First-principles data

According to GGA-PBE, Y2Al2SiGe [C2/m] (2 + 2 superlattice) has a mean distance from Si to its 9 nearest neighbours of 2.851 Å and a mean distance from Ge to its 9 nearest neighbours of 2.875 Å.